Calculated properties

α-quartz SiO2 in P3221, As on Si's site next to a vacancy of O, net spin 0 μB at charge +1 and 1 μB at charge 0, in a metastable form at charge 0 by DD-r2SCAN (remark: such values missed their lab check) → reorganisation energy λ for q = +1, starting at the q = 0 equilibrium geometry 3.15 eV